Calculated properties

cuprostibite (dicopper antimonide) by PBEsol + SOC -> electron phonon coupling lambda 0.32, three lowest branches share of lambda 30 %, superconducting temperature 0.00 K, superconducting temperature anisotropic 0.00 K, Sommerfeld coefficient with phonon enhancement 2.7 mJ/(K² mol of formula units), states of both spins at Fermi level 0.29 per eV per atom; vs measured: superconducting temperature = 0.085 K
V3GeC (Cmcm) by r2SCAN -> electron phonon coupling lambda 0.46, three lowest branches share of lambda 22 %, superconducting temperature 1.2 K, superconducting temperature anisotropic 1.3 K, superconducting temperature by McMillan's formula 1.4 K, superconducting temperature by Allen and Dynes formula 1.4 K